Computed values

Al (aluminum) in No. 69 was studied in PBE, where its electronic DOS in a window of about ±0.4 eV centered on the Fermi energy equals 0.388 states/eV per atom.
Within PBE, TiTaCo8Cu2 in No. 160 (-2% uniaxial strain along [0001]) is found to have an electronic DOS in a window of about ±0.4 eV centered on the Fermi energy of 1.229 states/eV per atom, a spin polarization near the Fermi level of -47.26 % and a maximum atom-resolved spin moment of 1.026 Bohr magnetons.
Within r2SCAN, NbMoAl10 in No. 149 (remark: doubtful) is found to have an electronic DOS in a window of about ±0.4 eV centered on the Fermi energy of 0.299 states/eV per atom.
Within PBEsol, Au4CuAgSn6 in No. 156 (+1.5% uniaxial strain along [0001]) is found to have an electronic DOS in a window of about ±0.4 eV centered on the Fermi energy of 0.346 states/eV per atom and a σ (uniaxial, tension positive) of 1.853 GPa.